formula & symmetry & system & functional & remark & result \\
\hline
Ag5Al2 & I4/mmm & (110) surface, 6.5 Å film & r2SCAN meta-GGA & - & surface energy per unit area 1.01 J/m2 \\
Ti3Ir4In & P4/mmm & Cd substituting for In, 1 in 4 & HSE06 hybrid DFT & - & density of states within about 0.4 eV of the Fermi energy 0.374 states/eV per atom \\
Al$_{2}$PAs & P1, No. 1 & neutral H interstitial, supercell size: 32 atoms, reference: pure elements & HSE06 hybrid DFT & doubtful: it includes the strain energy of another functional's geometry & defect formation enthalpy ΔH$_{f}$ 2.29 eV \\
AlInAs$_{2}$ & Amm2, No. 38 & - & HSE06 hybrid DFT & - & density of states within about 0.4 eV of the Fermi energy 0.284 states/eV per atom \\
zinc-blende gallium monoarsenide & - & Te substituting for Ga, 1/27 substitution & DFT (PBEsol) & - & calculated energy of the lowest unoccupied state relative to the highest occupied state 0.000 eV \\
NbTiO$_{4}$ & I4$_{1}$md, No. 109 & (110) surface, 7.1 Å thin film & DFT-LDA & doubtful: it includes the strain energy of another functional's geometry & surface energy per unit area 1.24 J/m2 \\
Pt$_{3}$HfY$_{2}$Si$_{4}$ & P-4m2, No. 115 & neutral vacant Pt site (8-fold site), supercell of 30 atoms & HSE06 hybrid DFT & - & density of states within about 0.4 eV of the Fermi energy 0.267 states/eV per atom \\
AgNCO & R3m, No. 160 & neutral Li interstitial, supercell size: 32 atoms, reference: pure elements & SevenNet-0 (machine-learned potential) & doubtful: the cell's symmetry or starting geometry may have kept it from a lower structure & defect formation enthalpy ΔH$_{f}$ -1.68 eV \\
SnNbY & P4/nmm, No. 129 & (100) surface, 10.4 Å thin film & HSE06 hybrid DFT & doubtful: it includes the strain energy of another functional's geometry & surface energy per unit area 1.54 J/m2 \\
ZnHg$_{3}$MgTe$_{5}$ & Cm, No. 8 & neutral vacant Hg site (site 1 of 3), supercell size: 30 atoms, reference: pure elements & DFT-LDA & doubtful: it includes the strain energy of another functional's geometry & defect formation enthalpy ΔH$_{f}$ 2.07 eV \\
Al$_{2}$InB$_{2}$As$_{5}$ & R3m, No. 160 & - & PET-OMAD-S+D3(BJ) (machine-learned potential) & without LO-TO splitting & highest phonon wavenumber at q = 0 (without LO–TO splitting) 634 cm-1 \\
LaSrTeSe & R3m, No. 160 & (11-20) surface, 11.0 Å thin film & r2SCAN+rVV10 & - & density of states within about 0.2 eV of the Fermi energy 0.514 states/eV per atom \\
Zn$_{4}$CdSeTe$_{4}$ & Cm, No. 8 & neutral antisite Cd on the Te sublattice (site 4 of 4), supercell of 30 atoms & LAK & - & calculated largest spacing between adjacent energy levels near the Fermi level 0.693 eV; calculated energy of the lowest unoccupied state relative to the highest occupied state 0.000 eV \\
Al$_{8}$Mo$_{3}$ & C2/m, No. 12 & (100) surface, 13.5 Å thin film & r2SCAN+SOC & - & surface energy per unit area 2.46 J/m2 \\
SrSi2-type barium silicide & - & Be substituting for Si, x_Be = 6.25% & r2SCAN+D3(BJ) & doubtful: the moment doesn't fit the electron count, so bands are partly filled on this k-mesh & net spin magnetic moment per cell 0.889 Bohr magnetons; highest spin magnetic moment among all atomic sites 0.160 Bohr magnetons \\
SnPb$_{7}$S$_{4}$Se$_{4}$ & P2/m, No. 10 & neutral vacant Se site, supercell size: 32 atoms, reference: pure elements & revTPSS & doubtful & defect formation enthalpy ΔH$_{f}$ 2.23 eV \\
hR24-WB3 & R-3m & - & SevenNet-0 (machine-learned potential) & - & G$_{H}$ 117.1 GPa; E$_{Hill}$ 309.3 GPa; elastic stiffness coefficient c$_{11}$ 493.6 GPa; elastic stiffness coefficient c$_{12}$ 241.0 GPa; elastic stiffness coefficient c$_{13}$ 198.0 GPa; elastic stiffness coefficient c$_{33}$ 365.6 GPa \\
AlFe$_{2}$Mo & Fm-3m, No. 225 & (110) surface, 10.2 Å thin film & r2SCAN meta-GGA & not the ground state; doubtful: it includes the strain energy of another functional's geometry & surface energy per unit area 2.60 J/m2 \\
GaInHf$_{4}$N$_{2}$ & P-6m2, No. 187 & S substituting for N, 1/8 substitution & DFT (PBEsol) & doubtful & substitutional energy 2.09 eV \\
Hg$_{5}$CdMg$_{2}$Se$_{2}$Te$_{6}$ & P1, No. 1 & - & PET-MAD-S 1.6+D3(BJ) (machine-learned potential) & - & bulk modulus B 41 GPa \\
Bi$_{2}$Pd$_{4}$InSb & Imm2, No. 44 & - & vdW-DF-cx & - & density of states within about 0.4 eV of the Fermi energy 0.480 states/eV per atom \\
CuBaGe$_{3}$ & - & (100)-cut slab, thickness ≈ 9 Å, indices referred to the ordered cell & r2SCAN meta-GGA & doubtful & density of states within about 0.2 eV of the Fermi energy 0.288 states/eV per atom \\
AlMo$_{2}$C & R3m, No. 160 & (11-20) surface, 4.5 Å thin film & DFT-LDA & - & density of states within about 0.2 eV of the Fermi energy 0.736 states/eV per atom \\
Ti3Te & Pm-3m & (111) surface, 14.1 Å film & WC & doubtful: it includes the strain energy of another functional's geometry & surface energy per unit area 1.34 J/m2 \\
TiAgZnIn & P4mm & Sn substituting for In, 1 in 8 & r2SCAN+D3(BJ)-ATM & - & substitutional energy 0.16 eV \\
barium indium oxide (Ba$_{2}$In$_{2}$O$_{5}$) & P4/mmm, No. 123 & - & r2SCAN meta-GGA & - & cell parameter a 4.212 Å; cell parameter along the c axis 8.351 Å \\
Bi$_{2}$InTi$_{5}$ & C2/c, No. 15 & - & rMS-RPBEl & - & density of states within about 0.4 eV of the Fermi energy 0.946 states/eV per atom \\
Al$_{3}$Co$_{2}$RhHf$_{3}$ & P-62m, No. 189 & (10-10) surface, 11.9 Å thin film & HSE06 hybrid DFT & - & density of states within about 0.2 eV of the Fermi energy 0.523 states/eV per atom \\
InK$_{2}$CsBr$_{4}$ & I4/mmm, No. 139 & - & r2SCAN meta-GGA & - & elastic stiffness coefficient c$_{33}$ 37.27 GPa; elastic stiffness coefficient c$_{44}$ 3.42 GPa; Voigt-Reuss-Hill Poisson ratio ν$_{VRH}$ 0.314; polycrystalline longitudinal sound velocity 2.673 km s⁻¹; shear sound speed (polycrystalline) 1.392 km s⁻¹; Debye characteristic temperature from elastic data 135.7 K \\
stannite SnCdAg$_{2}$S$_{4}$ & - & As substituting for S, 1/16 substitution & r2SCAN+D3(BJ) & - & substitutional energy 1.69 eV \\
Sr3La3Si4 & C2 & neutral Sr-on-La antisite (site 1 of 2), 30-atom cell & HISS & - & density of states within about 0.4 eV of the Fermi energy 0.490 states/eV per atom \\
RhY$_{2}$Si$_{3}$ & P6$_{3}$/mmc, No. 194 & Lu substituting for Y (next to 12 Si), 1/8 substitution & DFT-LDA & doubtful: it includes the strain energy of another functional's geometry & substitutional energy 0.31 eV \\